Computed values

Formula & Space group & Method & Absolute value of eQV_zz/h at the arsenic nucleus [MHz] & Position of the highest-frequency peak in the arsenic NQR spectrum [MHz] \\
\hline
Sr2Pt4Sb3As & P-4m2 & r²SCAN & 68.6 & 34.3 \\